SevenNet-l3i5 (machine-learned potential) predicts that Cd3MgZn2Te6 (P31m) has a mean atomic volume of 33.9 Å^3/atom.

DFT (PBEsol) gives a (11-20)-oriented surface of trigonal Ga$_2$AlPAs$_2$ (P3m1) (8.0 Å thick layer) a calculated energy gap of 1.05 eV.

hybrid DFT (HSE06) predicts that monoclinic ordered PbZr$_{0.5}$Ti$_{0.5}$O$_3$ (Cm) has a calculated maximum bandgap in the neighbourhood of the Fermi energy of 3.857 eV and a calculated HOMO-LUMO gap of 3.857 eV.

DFT (PBEsol) predicts that a (11-20)-oriented surface of rhombohedral Ga$_4$AlN$_3$P$_2$ (R3m) (5.1 Å thick layer) has an electron affinity of 4.32 eV.

WC gives hexagonal HfN (P6$_3$/mmc) (remark: doubtful: it includes the strain energy of another functional's geometry) a formation enthalpy of -1.90 eV per atom. Measurements on HfN (B1, Fm-3m) find a formation enthalpy of -88.2 kcal/mol (298 K).

DFT (PBEsol) gives Sn substituting for In (site 3 of 3) in In3GaAs4 (R3m) (1 in 12) a calculated HOMO-LUMO gap of 0.000 eV.

DFT (PBE) gives neutral B at an interstitial site in monoclinic PdCrO$_2$ (C2/m) (simulation box of 32 atoms) a density of states within about 0.4 eV of the Fermi energy of 0.313 states/eV per atom, a total spin magnetic moment of the cell of 0.017 Bohr magnetons and a largest atomic spin magnetic moment of 2.390 Bohr magnetons.

HSE06@PBE gives the (001) surface of α-cristobalite SiO2 (P41212) (8.9 Å film) an electron affinity of 4.03 eV. In experiments on SiO2 (phase not stated), the electron affinity is 0.9 eV.

DFT-LDA predicts that a (11-20)-oriented surface of trigonal Ga$_2$AlN$_3$ (P3m1) (4.7 Å thick layer) has a VBM depth below vacuum of 5.64 eV.

DFT (PBE) predicts that rhombohedral Hf$_2$CO (R-3m) has a density of states within about 0.4 eV of the Fermi energy of 0.272 states/eV per atom.

hybrid DFT (HSE06) predicts that a sheet of SnGeTe4 has a calculated energy gap of 0.00 eV.

DFT (r2SCAN) gives a (111)-oriented surface of cubic ThTl$_3$ (Pm-3m) (8.2 Å thick layer) a density of states within about 0.2 eV of the Fermi energy of 0.828 states/eV per atom.

PBEsol+D3 gives a (100)-oriented surface of tetragonal LaAlO$_3$ (I4/mcm) (5.4 Å thick layer) an electron affinity of 1.94 eV.

DFT-LDA gives the neutral Mg vacancy (site 3 of 4) in trigonal ordered MgSe$_{0.25}$Te$_{0.75}$ (P3m1) (-1% biaxial strain in the (0001) plane of the ordered structure, 32-atom supercell) (remark: doubtful: the moment doesn't fit the electron count, so bands are partly filled on this k-mesh) a total spin magnetic moment of the cell of 1.186 Bohr magnetons and a largest atomic spin magnetic moment of 0.173 Bohr magnetons.

DFT (PBE) gives a (10-10)-oriented surface of trigonal Li$_3$YBi$_2$ (P-3m1) (4.0 Å thick layer) a surface energy of 0.79 J/m2.

DFT-LDA gives neutral antisite Pb on the Si sublattice in orthorhombic ordered Sn$_{0.5}$Si$_{0.5}$Ge$_2$Pb (Amm2) (32-atom simulation cell, with respect to the elemental phases) (remark: doubtful: it includes the strain energy of another functional's geometry) a defect formation energy of -0.58 eV.

DFT (PBE) predicts that the neutral Sn vacancy in ilmenite-type MnSnO$_3$ (R-3) (simulation box of 40 atoms) has a mean radial displacement of the defect's first coordination shell (positive outward) of 0.253 angstrom and a maximum atomic displacement in the host lattice of 0.400 angstrom.

PBE+D3(BJ) predicts that a sheet of NbW2S4Se2 (Cm) (2 layers) (remark: doubtful) has a work function φ of 5.79 eV.

DFT (PBEsol) gives neutral B at an interstitial site in trigonal Ti$_3$CN$_2$ (P-3m1) (simulation box of 24 atoms) a maximum atomic displacement in the host lattice of 0.452 angstrom.

LAK gives monoclinic ordered Al$_{1.5}$Ga$_{0.5}$O$_3$ (Cm) (remark: doubtful: it includes the strain energy of another functional's geometry) a formation enthalpy of -3.04 eV per atom.

HSE06@PBE predicts that a (100)-oriented surface of tetragonal Ge$_2$Si$_5$C (I-4) (13.2 Å thick layer) has a calculated energy gap of 0.87 eV.

SevenNet-l3i5 (machine-learned potential) predicts that the neutral Pb vacancy in clausthalite (PbSe) (32-atom supercell, Se-rich conditions) has a defect formation energy of 0.43 eV.

DFT (r2SCAN) gives a (11-20)-oriented surface of rhombohedral Sn$_4$C$_3$Ge (R3m) (7.5 Å thick layer) a VBM depth below vacuum of 4.72 eV.

WC gives a (0001)-oriented surface of hexagonal ZnAg$_3$ (P6$_3$/mmc) (9.3 Å thick layer) (remark: doubtful) a density of states within about 0.2 eV of the Fermi energy of 0.310 states/eV per atom.